Calculations on Hg2Mn3O8 (C2/m) with r²SCAN+U yield a free path beyond which half of the heat is carried at 300 K by the Boltzmann equation in r2SCAN+U of 23.8 nm and a share of the heat-carrying phonons' scattering that is by four-phonon collisions at 300 K by the Boltzmann equation in r2SCAN+U of 8.0 %.

With G0W0 from r²SCAN, we obtain for hexagonal HfTaNi6 (P-6m2, hexagonal) a lifetime of electrons at 2 eV by G0W0 of 7.7 fs, an inelastic mean free path of electrons at 2 eV by G0W0 of 1.8 nm, an inelastic mean free path of electrons at 5 eV by G0W0 of 1.0 nm, a lifetime of holes at 2 eV by G0W0 of 5.9 fs and an inelastic mean free path of holes at 2 eV by G0W0 of 0.8 nm.

Calculations on a (10-11)-oriented surface of hexagonal Sc3Pd2In3 (P-62m, hexagonal) with r²SCAN yield a surface energy of 1.29 J/m².

With r²SCAN+rVV10, we obtain for spinel ZnCo2S4 a volume of 15.6 Å³ per atom.

Calculations on TlTmTe2 (R-3m) with r²SCAN yield a density of 7.65 g/cm³ and an energy above competing phases of -55 meV/atom. In the lab, TlTmTe2 (R-3m) shows a density of 7.58 g/cm³ (α-NaFeO2 type, X-ray density).

With r²SCAN, we obtain for Cs3Mo2N5 (I41) a shear modulus of 15 GPa and a Young's modulus of 39 GPa.

With r²SCAN, we obtain for a (11-22)-oriented surface of hexagonal Zr2Fe3Si (P6_3/mmc, hexagonal) a work function of 3.81 eV.

With r²SCAN+rVV10, we obtain for orthorhombic PdSnSe2 (Pmn2_1, orthorhombic) a shear modulus of 32 GPa and a Young's modulus of 84 GPa.

Calculations on orthorhombic Li2SiS3 (Cmc2_1, orthorhombic) with r²SCAN yield a net magnetic moment of 0.00 μB per atom.

With r²SCAN, we obtain for a (001)-oriented surface of orthorhombic CaGaP (Pnma, orthorhombic) a surface energy of 0.76 J/m².

Calculations on BaAg4Te3 (P4/mmm) with r²SCAN+rVV10 yield a shear modulus of 13 GPa and a Young's modulus of 37 GPa.

With r²SCAN+rVV10, we obtain for TaW7 (P4/mmm) a density of 19.08 g/cm³, an energy above competing phases of 0 meV/atom, a cohesive energy of 8.45 eV/atom and a states at Fermi level of 0.31 per eV per atom.

With r²SCAN, we obtain for tetragonal CuIn2PSe2 (I-4m2, tetragonal) a net magnetic moment of 0.00 μB per atom.

With r²SCAN, we obtain for a (100)-oriented surface of tetragonal MgTiN2 (I4_1/amd, tetragonal) a surface energy of 1.14 J/m².

With r²SCAN, we obtain for D03 Ta3W a ratio of the second-greatest to the greatest of the three principal plasma energies of 1, a share of sunlight that a flat surface absorbs of 34 %, a transmittance of daylight through a film 10 nm thick of 30 %, a plasmonic quality −ε1/ε2 at 633 nm of 0.02, a reflectance at 633 nm of 47 % and a contrast of the reflectance between polarisations at 633 nm of 0 points.

With r²SCAN+rVV10, we obtain for orthorhombic Ti3B3N (Cmcm, orthorhombic) a volume of 9.4 Å³ per atom.